DFT results

In3Al2GaS3Se3 (Cm) by r²SCAN+rVV10 (remark: doubtful: it includes the strain energy of another functional's geometry) => energy of mixing from InGaSSe and InAlSSe in the P3m1 structure -2.835 meV/atom